First-principles data

Task: estimate the r2SCAN-D4/SMD//B3LYP-D4 with no outer waters result for the aqueous conversion of [Cu(C4H2O4)(H2O)3] (square pyramidal, doublet, ligand bound by 2 carboxyl O) to [Cu(C4H2O4)(H2O)5] (octahedral, doublet, ligand bound by 1 carboxyl O) (balanced by liquid water; ligand, in any protonation state: maleate) (remark: not checked against measurements).
Answer: standard Gibbs energy change at 25 °C 16.4 kJ/mol

Task: estimate the LC-ωPBE-D3(BJ)/SMD//B3LYP-D4 with no outer waters result for the aqueous conversion of [Ga(HCO3)(OH)(H2O)4]⁺ (octahedral, singlet, ligand bound by 1 O, protonated at O) to [Ga(CO3)(H2O)4]⁺ (octahedral, singlet, ligand bound by 2 O) (balanced by liquid water; ligand, in any protonation state: carbonate) (remark: not checked against measurements).
Answer: standard Gibbs energy change at 25 °C 8.3 kJ/mol

Task: estimate the r2SCAN-D4/SMD//B3LYP-D4 with no outer waters result for the aqueous conversion of [Hf(C2H3O2)(OH)3(H2O)2] (distorted octahedral, singlet, ligand bound by 1 carboxyl O) to [Hf(C2H3O2)(OH)3(H2O)2] (pentagonal bipyramidal, singlet, ligand bound by 2 carboxyl O) (ligand, in any protonation state: acetate) (remark: not checked against measurements).
Answer: standard Gibbs energy change at 25 °C 8.9 kJ/mol